[MS1] UPt4Au (F-43m): atomic volume = 17 Å³/atom
[GW (G0W0 from PBEsol)] Ba3P2O2Se6 (P-3m1), on the lattice of Ba3P2O2S6: computed band gap = 1.9 eV